We ran HSE06 on r²SCAN geometries on a Zn atom (bonded to 4 O; 3.58 Å from the defect) at an O vacancy holding one H (charge -1; as H on metal; the missing O was bonded to 1 Ga and 2 Zn; nearest metals Zn at 1.9 Å, Ga at 2.0 Å, Zn at 2.1 Å, Ga at 2.6 Å and Zn at 2.9 Å) in amorphous InGaZnO4 (a-InGaZnO4) (remark: such values missed their lab check; a learned potential made the glass; metals trap two of the electrons, and in HSE06 such forms are almost never as stable as charge +1; includes a lasting rearrangement of the glass) and found that its quadrupole coupling C_Q of ⁶⁷Zn is -19.8 MHz.